Simulation summary

crystal  system  functional  remark  share of the assigned vibration in the band [%]
a-SiO2 with 4.1 surface OH sites per nm²  band of the rock of CH3 bonded to C (mixed with the Hf-N stretch of N bonded to two C and Hf; the 4th highest in wavenumber of 4 such; one mode per cell) at the reacting site after the step O-H* + Hf(NEtMe)4 → O-Hf(NEtMe)3* + HNEtMe, 1.5 nm² per periodic cell  r2SCAN+rVV10  one small patch, and a learned potential made the glass; the product may have lower forms  44
bare Si(001)-2×1  band of the rock of SiH2 bonded to two Si (mixed with the wag of H bonded to two Si; motion of the slab's own bonds; one mode per cell) at the reacting site after the step Si2H6(g) → Si2H5* + H* (at the two atoms of one dimer (bare Si and bare Si)), 2.4 nm² per periodic cell  r2SCAN+rVV10  the product may have lower forms  26
β-Si3N4(0001) with 6.0 Si-H and 6.0 NH per nm²  band of the bend of SiH bonded to three N (mixed with the antisymmetric Si-N stretch of NH bonded to two Si; the higher in wavenumber of 2 such; 3 modes per cell), 1.5 nm² per periodic cell  r2SCAN+rVV10  less sure, as it couples to atoms that were held  56
hydroxylated α-Al2O3(0001) (15.3 bridging OH/nm²)  band of the bend of OH bonded to two Al (mixed with the bend of OH bonded to two Al and Hf; the 2nd highest in wavenumber of 3 such; one mode per cell) at the reacting site after the step O-H* + Hf(OMe)4 → O-Hf(OMe)3* + MeOH, 1.4 nm² per periodic cell  r2SCAN+rVV10  the product may have lower forms  79
OH-covered monoclinic HfO2(-111) (2.3 terminal OH nm⁻², 2.3 bridging OH nm⁻²)  band of the rock of CH3 bonded to Si (mixed with the bend of OH bonded to two Hf; antisymmetric Si-C stretch of CH3 bonded to Si; the 2nd highest in wavenumber of 3 such; 2 modes per cell) at the reacting site after the step O-H* + SiMe3Cl → O-SiMe3* + HCl, 1.3 nm² per periodic cell  r2SCAN+rVV10  the product may have lower forms  53
OH/H2O-terminated AlN(0001) (3:1 ratio, all surface Al atoms capped)  band of the wag of OH2 bonded to Al (the higher in wavenumber of 2 such; 2 modes per cell), 1.0 nm² per periodic cell  r2SCAN+rVV10  the slab has an unscreened polarization field; noisy force constants  71